First-principles data

orthorhombic BaAl₂S₂Se₂ (Cccm)
functional: GGA-PBEsol
hole effective mass mh* harmonically averaged over directions: 0.673 m_e
Voigt–Reuss–Hill shear modulus: 19.29 GPa
VRH Young's modulus: 48.62 GPa
Poisson's ratio from the Hill-averaged bulk and shear moduli: 0.260
aggregate compressional wave velocity VP: 4.010 km/s

trigonal In₄NAs₃ (P3m1), at 1.5 GPa
functional: HISS
DOS within ~0.2 eV of EF: 0.031 states/eV per atom